Calculated properties

Within PBEsol, grain boundary diffusion of Mn along the Σ5 (310)[001] symmetric tilt grain boundary in fcc Rh (remark: the same calculation in r2SCAN missed its lab check) is found to have an energy difference between substitutional Mn and the most stable state of Mn there of 0.00 eV, an energy of the Mn–vacancy pair on the Rh lattice sites above the Mn ground-state configuration there of 1.45 eV and a ΔE of the Mn interstitial or interstitialcy vs. the most stable Mn configuration there of 0.45 eV.